compound & system & method & remark & result \\
\hline
fcc Cu Σ3(111)[1$\bar{1}$0] symmetrical tilt grain boundary with Ga solute & area per solute atom of 0.66 nm² & RPBE & the same calculation in r2SCAN missed its lab check & segregation energy at the most stable site, relative to a substitutional site in bulk Cu (negative = favorable segregation) 0.00 eV \\
interfacial Ta in the Cu(111)/Ti-TiN(111) coincidence interface (Ti-terminated TiN) & solute coverage 1 atom per 0.66 nm², 4:3 coincidence cell, 30° rotation, TiN strained -2.4% and -2.4% & GGA-PBEsol & not checked against measurements; an idealized interface, with no sites tried inside the TiN & segregation energy at the most stable site, relative to a substitutional site in bulk Cu (negative = favorable segregation) -0.42 eV \\
phosphorus at the coincidence-lattice interface of copper (111) with the tantalum-terminated (0001) face of WC-type TaN & solute coverage 1 atom per 0.66 nm², 4:3 coincidence cell, 30° rotation, TaN strained -0.6% and -0.6% & GGA-PBEsol & not checked against measurements; an idealized interface, with no sites tried inside the TaN & segregation energy at the most stable site, relative to a substitutional site in bulk Cu (negative = favorable segregation) -0.75 eV \\
Zn at the Cu/β-Si$_3$N$_4$ coincidence phase boundary, (111) plane of Cu against (0001) plane of β-Si$_3$N$_4$ & solute coverage 1 atom per 0.50 nm², 9:1 coincidence cell, 0° rotation, Si$_3$N$_4$ strained -0.3% and -0.3% & GGA-PBEsol & not checked against measurements; an idealized interface, with no sites tried inside the Si3N4 & segregation energy at the most stable site, relative to a substitutional site in bulk Cu (negative = favorable segregation) -0.12 eV \\
Cl dopant at the coincidence-site-lattice interface between Cu(111) and two stacked graphene sheets & 1 solute per 0.66 nm², 12:13 surface-cell coincidence, twist 16.1°, graphene strain -1.5% and -1.5% & RPBE+D4 & not checked against measurements; an idealized interface, with no sites tried inside the graphene & segregation energy at the most stable site, relative to a substitutional site in bulk Cu (negative = favorable segregation) -2.36 eV \\
Ge impurity at the coincidence interface of (111)-oriented Cu and (0001)-oriented Ru & substituted for Cu at a distance of 3.2 Å from the interface, solute areal density 1/(0.72 nm²), lattice-matched with 13:12 surface cells at a relative rotation of 16.1°, Ru lattice strained -2.7% and -2.7% & r²SCAN & not checked against measurements; an idealized interface, with no sites tried inside the Ru & E$_{seg}$ relative to a substitutional site in bulk Cu (negative if bound) -0.04 eV \\
Sn at the Cu(111)/3C-SiC(111) coincidence interface with Si-terminated SiC & on the most open Cu position, 1 solute per 0.72 nm², 13:9 surface-cell ratio, 13.9° in-plane rotation, SiC under -1.4% and -1.4% strain & r²SCAN & not checked against measurements; an idealized interface, with no sites tried inside the SiC & E$_{seg}$ relative to a substitutional site in bulk Cu (negative if bound) 0.13 eV \\
Ru at the coincidence interface of Cu(111) with N-terminated wurtzite AlN(000-1) & one solute atom per 0.72 nm², matched at 13:9 surface cells, rotated by 13.9°, AlN strained by -2.2% and -2.2% & r²SCAN & not checked against measurements; an idealized interface, with no sites tried inside the AlN & segregation energy at the most stable site, relative to a substitutional site in bulk Cu (negative = favorable segregation) -0.26 eV \\